r²SCAN+rVV10 run on Ir5Y6 in No. 12 finished: magnetic moment = 0.00 Bohr magnetons per atom